{"formula": "Al2AsBiTe4", "sg": "P2/m", "xc": "DFT (PBEsol)", "average bond length from Al to its 6 closest atoms [angstrom]": 2.895}
{"formula": "AlCuO8W2", "sg": "C2/c", "xc": "HSE06 hybrid DFT", "average bond length from Al to its 6 closest atoms [angstrom]": 1.916}